With DFT-r2SCAN, we obtain for an extra Co atom in amorphous SiOₓ with x = 1.5 (charge +2, mean over cells' lowest sites) (remark: this method missed its lab check; the glass is a bond-switching model) a nearest-neighbour distance from Co of 2.05 Å.